compound	symmetry	system	theory	formation energy [eV/atom]
BaMn2(PO4)2	P-3	-	DFT (r2SCAN)	-2.58
NaFe4S4	Cmmm	-	r²SCAN+rVV10	-0.62
(As4S5)(As4OS5)	Cm	spin polarization neglected	r²SCAN+D4	-0.18
Ca2La2Sb2O	I4/mmm	-	r²SCAN+rVV10	-1.71